Computed values

With r²SCAN, we obtain for YMgZn11 (space group P1) (far pair) a density of states within about 0.4 eV of the Fermi level of 0.223 states/eV per atom and an interaction energy of the pair (negative for attraction) of -0.027 eV.
With GGA-PBEsol, we obtain for orthorhombic V$_2$CO (space group Cmcm) a density of states within about 0.4 eV of the Fermi level of 0.678 states/eV per atom.
Calculations on a neutral Sr-site vacancy (site 2 of 2) in rhombohedral Sr$_2$RhZn (space group R3m) (periodic cell with 28 atoms) with GGA-PBEsol yield a density of states within about 0.4 eV of the Fermi level of 0.585 states/eV per atom.
Calculations on tetragonal Mg$_4$GaPb (space group P4/mmm) with MS-PBEl yield a density of states within about 0.4 eV of the Fermi level of 0.339 states/eV per atom.
With HSE, we obtain for tetragonal W$_4$C$_3$ (space group I4/mmm) a density of states within about 0.4 eV of the Fermi level of 0.320 states/eV per atom.
With r²SCAN, we obtain for a substitutional Ga impurity at the Sn site in trigonal NiAuSnSb (space group P3m1) (1 in every 9 substituted) a density of states within about 0.4 eV of the Fermi level of 0.422 states/eV per atom.
Calculations on a neutral Ti-site vacancy (12-fold site) in orthorhombic Ti$_3$AlB$_4$ (space group Pmmm) (periodic cell with 32 atoms) with r2SCAN+rVV10 yield a density of states within about 0.4 eV of the Fermi level of 0.366 states/eV per atom.
With v2-sregTM, we obtain for monoclinic TiAu$_4$ (space group C2/m) a density of states within about 0.4 eV of the Fermi level of 0.728 states/eV per atom.
Calculations on a substitutional Sn impurity at the Zr site in 1T-zirconium ditelluride (space group P$\bar{3}$m1) (1 in every 9 substituted) with LDA yield a density of states within about 0.4 eV of the Fermi level of 0.385 states/eV per atom.
Calculations on a neutral Ta-site vacancy in hexagonal LaTa$_6$Sn$_6$ (space group P6/mmm) (periodic cell with 26 atoms) with GGA-PBEsol yield a density of states within about 0.4 eV of the Fermi level of 0.521 states/eV per atom.
Calculations on a substitutional vanadium impurity at the Ta site (site 2 of 2) in hexagonal Ta$_4$GaGeC$_2$ (space group P$\bar{6}$m2) (1 in every 16 substituted) with r²SCAN yield a density of states within about 0.4 eV of the Fermi level of 0.394 states/eV per atom.
Calculations on tetragonal TiRh$_2$Pd (space group P4/mmm) with HISS yield a density of states within about 0.4 eV of the Fermi level of 0.531 states/eV per atom.
Calculations on Zr3SSe4Te (space group P3m1) with LDA (remark: doubtful: the average over energy may be far from the value at the Fermi level itself, and can even change the other way) yield a density of states within about 0.4 eV of the Fermi level of 0.184 states/eV per atom.
With HISS, we obtain for a neutral Sn-site vacancy in orthorhombic SiSn (space group Fmmm) (periodic cell with 32 atoms) a density of states within about 0.4 eV of the Fermi level of 0.154 states/eV per atom.
Calculations on neutral N in an interstitial position in rhombohedral Hf$_2$Te$_3$ (space group R$\bar{3}$) (periodic cell with 30 atoms) with GGA-PBEsol yield a density of states within about 0.4 eV of the Fermi level of 0.442 states/eV per atom.
With GGA-PBEsol, we obtain for a substitutional Sb impurity at the Bi site (3-fold site) in rhombohedral Bi$_4$As$_3$ (space group R$\bar{3}$m) (1 in every 16 substituted) (remark: doubtful: it relaxed to a cell whose proportions differ from the given one's by over 8%) a density of states within about 0.4 eV of the Fermi level of 0.511 states/eV per atom.